Simulation summary

Crystal	Space group	Case	Method	Remark	Result
C1 N3 Zr4	C2/m, #12	neutral C_N defect (site 2 of 2), calculated in a cell of 32 atoms	DFT-PBEsol	-	density of electronic states g(E) within roughly 0.4 eV on either side of the Fermi level 0.282 states/eV per atom
scandium bismuth aluminum oxide ScBiAl2O6	R3, #146	-	DFT-PBEsol	-	calculated bandgap energy 2.91 eV
Al2 As1 In1 P2	P3m1, #156	neutral In_As defect, 54-atom supercell, elemental reference states	DFT (LDA)	doubtful: it includes the strain energy of another functional's geometry	energy of formation 3.02 eV
zirconium tin platinum sulfide Zr2SnPtS8	C2/m, #12	nanosheet, layer number N = 1	PBE+D3(BJ)	doubtful	orientationally averaged effective hole mass (harmonic average) 0.598 m0